With PBEsol, we obtain for YTaO4 [P21, #4] a theoretical density of 7.880 g/cm³, an avg. NN distance rNN of 2.036 Å, a lattice constant a of 5.134 Å, a b lattice parameter of 5.180 Å, a c of 5.338 Å and an angle β between the conventional lattice vectors a and c of 97.61 °. Experiment gives YTaO4 (phase not stated) a density of 7.5 g/cm³ (Nb-activated phosphor).
With PBEsol, we obtain for Zn8Se3STe4 [I-4m2] a theoretical density of 5.477 g/cm³, an avg. NN distance rNN of 2.470 Å, a lattice constant a of 8.247 Å, a c of 11.61 Å, a mean bond length at the Se site for 4-fold coordination of 2.473 Å and a mean bond length at the S site for 4-fold coordination of 2.387 Å.
With PBE, we obtain for Ru3Ir [Pm-3m, #221] a theoretical density of 14.73 g/cm³, an avg. NN distance rNN of 2.703 Å, a lattice constant a of 3.823 Å, a mean bond length at the Ir site for 12-fold coordination of 2.703 Å and a mean bond length at the Ru site for 12-fold coordination of 2.703 Å.
With PBEsol, we obtain for Na3LiI4 [Pm-3m] a theoretical density of 3.879 g/cm³, an avg. NN distance rNN of 3.149 Å, a lattice constant a of 6.298 Å, a mean bond length at the Na site for 6-fold coordination of 3.149 Å and a mean bond length at the Li site for 6-fold coordination of 3.149 Å.